Task: estimate the r2SCAN result for rocksalt NaF (Fm-3m).
Answer: static relative permittivity 4.7
When it is measured, the static permittivity is 5.1 (NaCl structure, 300 K, 500 Hz to 20 MHz).